fluorinated monoclinic HfO2(001) with 7.6 bridging F per nm², then modified by replacing O with 2 F at 0.9 per nm², recoil ejection of HfF from the surface, 16.03 eV recoil of HfF as a whole along the outward surface normal, 3 Hf-O and 3 Hf-F bonds to the surface, Hf 1.70 Å below the highest atom, 1.06 nm² cell, 0 K, single trajectory, departing fragment = kicked atoms plus any ligands still attached, minus any atoms that broke away | r²SCAN molecular dynamics (remark: may be off, as the trajectory didn't conserve energy well) | force pulling the departing fragment back (at 140.45 fs) -0.36 eV/Å | force pulling the departing fragment back (at 171.56 fs) -0.04 eV/Å | force pulling the departing fragment back (at 201.56 fs) 0.05 eV/Å | force pulling the departing fragment back (at 231.56 fs) 0.22 eV/Å | force pulling the departing fragment back (at 266.17 fs) 1.84 eV/Å | force pulling the departing fragment back (at 303.17 fs) 0.32 eV/Å